Q: What does DFT-r2SCAN give for the (111) surface of Cu3AsTe4 in I-42m?
A: The surface energy is 0.3 J/m2.

Task: estimate the DFT-r2SCAN result for the (11-20) surface plane of MnCoGa in P-3m1, #164.
Answer: surface energy 1.8 J/m2

Task: estimate the DFT-r2SCAN result for the (101) surface plane of TaWB in P4/mbm, #127.
Answer: surface energy 3.5 J/m2

Task: estimate the r2SCAN+U result for the (101) surface of YCrGeO5 in Pbam.
Answer: surface energy 1.6 J/m2

Q: What does DFT-r2SCAN give for the (001) surface plane of Mn5Ga2Si in Cmcm, #63?
A: The surface energy is 1.4 J/m2.

Task: estimate the r2SCAN+rVV10 result for the (10-1) surface plane of Ba2Cu2ThS5 in C2/m, #12.
Answer: surface energy 0.6 J/m2

Task: estimate the r2SCAN+rVV10 result for the (101) surface plane of ZrCoP in Pnma, #62 (no spin).
Answer: surface energy 2.3 J/m2

Q: What does DFT-r2SCAN give for the (210) surface plane of Sc2Ti2O7 in Fd-3m, #227 (remark: perhaps lowered by a distortion)?
A: The surface energy is 1.2 J/m2.